We ran HSE06+D3 on chloryl fluoride (ClO₂F) [Cm] and found that its net spin moment is 0.00 Bohr magnetons per atom.